La4SbSi2 (I-42d) by DFT-r2SCAN => volume-normalised absorption cross-section of a small spherical particle in water over 400–700 nm 14 μm²/μm³, volume-normalised absorption cross-section of a small spherical particle in water over 700–1350 nm 5.8 μm²/μm³
La2Mg4PdRu (Amm2) by DFT-r2SCAN => average Bader volume of La 26.8 Å^3, average Bader volume of Mg 12.4 Å^3, average Bader volume of Ru 44.4 Å^3, average Bader volume of Pd 40.7 Å^3